First-principles data

With ωB97M-V//PBE0-D3(BJ), we obtain for the gas-phase reaction SnH3(tBu) → SnH3 + tBu a bond dissociation enthalpy, ΔH_298 of 244.4 kJ mol⁻¹, a reaction Gibbs energy, Δ$_r$G, at T = 298 K and p = 1 bar of 189 kJ mol⁻¹, a reaction Gibbs energy, Δ$_r$G, at T = 500 K and p = 1 bar of 152 kJ mol⁻¹ and a reaction Gibbs energy, Δ$_r$G, at T = 700 K and p = 1 bar of 115 kJ mol⁻¹. Calculations on the gas-phase reaction Ti(nPr)4 → Ti(nPr)3 + nPr with CCSD(T)//PBE0-D3(BJ) yield a bond dissociation enthalpy, ΔH_298 of 261.9 kJ mol⁻¹. Calculations on the gas-phase reaction MoF4Cl → MoF3Cl + F with PBE0-D3(BJ) yield a bond dissociation enthalpy, ΔH_298 of 368.8 kJ mol⁻¹ and a reaction entropy at a temperature of 298 K and a pressure of 1 bar of 148 J/(mol K). With r²SCAN-D4//PBE0-D3(BJ), we obtain for the gas-phase reaction B(iPr)Cl2 → BCl2 + iPr (remark: not checked against measurements) a bond dissociation enthalpy, ΔH_298 of 372.7 kJ mol⁻¹. Calculations on the gas-phase reaction MoCl2(OH)3 → MoCl(OH)3 + Cl with r²SCAN-D4//PBE0-D3(BJ) yield a bond dissociation enthalpy, ΔH_298 of 290.2 kJ mol⁻¹. With PBE0-D3(BJ), we obtain for the gas-phase reaction ZnHMe → ZnMe + H a bond dissociation enthalpy, ΔH_298 of 317.2 kJ mol⁻¹ and a reaction entropy at a temperature of 298 K and a pressure of 1 bar of 116 J/(mol K). Calculations on the gas-phase reaction SiEt4 → SiEt3 + Et with r²SCAN-D4//PBE0-D3(BJ) yield a bond dissociation enthalpy, ΔH_298 of 333.7 kJ mol⁻¹. With ωB97M-V//PBE0-D3(BJ), we obtain for the gas-phase reaction In(Me-amd) → In + Me-amd (Me-amd: N,N'-dimethylacetamidinato) (remark: not checked against measurements; spin-orbit coupling is treated only roughly) a bond dissociation enthalpy, ΔH_298 of 310.9 kJ mol⁻¹, a reaction Gibbs energy, Δ$_r$G, at T = 298 K and p = 1 bar of 275 kJ mol⁻¹, a reaction Gibbs energy, Δ$_r$G, at T = 500 K and p = 1 bar of 249 kJ mol⁻¹ and a reaction Gibbs energy, Δ$_r$G, at T = 700 K and p = 1 bar of 223 kJ mol⁻¹.